Calculated properties

Within PBEsol, ordered In0.5Al0.5P0.5As0.5 (Pmm2, No. 25) (-1.5% uniaxial strain parallel to [001]) is found to have a lattice constant a of 4.089 Å, a lattice constant b of 4.116 Å, a lattice constant c of 5.684 Å, a density of 4.300 g/cm³, a mean distance to the nearest neighbour of 2.448 Å and a shortest distance from In to its first shell of neighbours of 2.540 Å.